Task: estimate the rev-vdW-DF2 result for the reaction NH3* → NH2* + H* on Ru(0001) precovered with 2.9 CH2CHCH2 per nm² (1.02 nm² cell) (remark: this method missed its lab check on clean surfaces' barriers; any barrier to entering the layer is left out).
Answer: energy of the transition state relative to the gas-phase reactant 0.29 eV

Task: estimate the rev-vdW-DF2 result for the reaction PtCl2(CO)2* → PtCl2(CO)* + CO* on Si-terminated PtSi(011) (axes b < a < c) precovered with 17.7 Pt per nm² (1.58 nm² cell) (remark: this method missed its lab check on clean surfaces' barriers; the surface itself rearranges).
Answer: energy of the transition state relative to the gas-phase reactant -2.69 eV

Q: What does RPBE//rev-vdW-DF2 give for H abstraction from adsorbed Mo((CH3)3CN)2(N(CH3)2)2, giving Mo(CH3C(CH2)(CH3)N)((CH3)3CN)(N(CH3)2)2* and H*, on Mo(321) at a CH3 precoverage of 5.4 nm⁻² (slab area 1.67 × 10⁻¹⁴ cm² per cell) (remark: the layer rearranges into a higher form than its reference, and a lower one may exist; the search may have missed a lower arrangement of the layer)?
A: The energy of the transition state relative to the gas-phase reactant is 4.37 eV and the energy of the transition state less that on the clean surface, both relative to the gas is 4.53 eV.

Q: What does rev-vdW-DF2 give for the reaction SiH3Cl* → SiH3* + Cl* on Si-terminated C54-TiSi2(111) precovered with 10.3 CH3 per nm² (1.36 nm² cell) (remark: this method missed its lab check on clean surfaces' barriers; the layer has a lower arrangement that the search missed; the surface itself rearranges; counts from the reactant's rearranged layer; the top may be too high, as its layer is in a higher form than the reactant's; may include a further rebuilding of the surface; the barrier may be too low, as DFT didn't follow the whole path)?
A: The energy of the transition state relative to the gas-phase reactant is 2.17 eV.